First-principles data

formula, space group, system, measured, theory, remark, ionization potential [eV]
pyrite-type tin(IV) oxide, Pa-3, "(0 0 1) facet, 5.1 Å film", SnO2 (P42/mnm): ionisation energy 7.9 eV, PBEsol, -, 7.4
Al2O3 (aluminum(III) oxide), R3m, "(11-20) facet, 4.5 Å film", -, r2SCAN, -, 6.7
K2PtC2, P-3m1, "(11-20) surface, 7.8 Å film", -, r2SCAN, -, 2.6
Sb2SeTe2, Pm, "sheet, 1 layer", -, r2SCAN, doubtful, 5.2
InYTeSe, R3m, "(11-20) facet, 6.3 Å film", -, PBEsol, -, 4.4
α-LiFeO2-type lithium indate, -, "(0 0 1) facet, 7.1 Å film", -, PBE, -, 5.3
InSbSeTe2, R3m, "sheet, 2 layers", -, revPBE+D3(BJ), -, 5.1
InP (indium monophosphide), -, "thin (110)-oriented layer, about 13 Å thick, with As for the outermost P", -, HSE06@PBE, -, 5.3
Hf2TeSeS2, -, sheet, -, r2SCAN, -, 5.8
MgO (magnesium monoxide), -, "thin (0001)-oriented layer, about 11 Å thick, with Zn for the outermost Mg", -, LDA, -, 6.2
beta-GaSe, P63/mmc, "sheet, 2 layers", GaSe (phase not stated): ionisation energy 5.4 eV, LDA, -, 5.6
ZrTiO4 (zirconium titanate), Pmma, "(1 0 0) facet, 5.8 Å film", -, PBE, -, 6.3
Ga3AlP2As2, R3m, "(11-20) surface, 5.9 Å film", -, PBEsol, -, 5.3
galena (lead monosulfide), -, "(0 0 1) facet, 8.8 Å film", PbS (Fm-3m): ionisation energy 5 eV (photoemission threshold), PBE, -, 4.5
rock-salt TlBr, Fm-3m, "(110) surface, 4.6 Å film", -, PW91, -, 5.7
GeSi2N4, P21/m, "(0 1 0) facet, 7.4 Å film", -, PBEsol, -, 5.9
ScTlS2, P63/mmc, "(11-20) surface, 7.5 Å film", -, PBEsol, -, 4.8
PtSn2SSe5, Cm, "nanosheet, 1 layer", -, r2SCAN, doubtful, 6.3
Zn5S2Se2Te, I-4m2, "(100) surface, 6.1 Å film", -, PBE, -, 5.2
phenacite-type trigermanium tetranitride, -, "(0001) facet, 7.8 Å film", -, PBEsol, -, 6.0
ZnYAsO, P4/nmm, "(1 0 0) facet, 4.0 Å film", -, PBE, -, 4.2
Rb2S (dirubidium sulfide), Pnma, "(0 1 0) facet, 10.1 Å film", -, PBE0@PBE, -, 4.0
Hg2STe, R3m, "(11-20) facet, 8.8 Å film", -, LDA, -, 5.4
AlIn2Cu3O6, C2/m, "(1 0 0) facet, 21.4 Å film", -, PBE, -, 5.7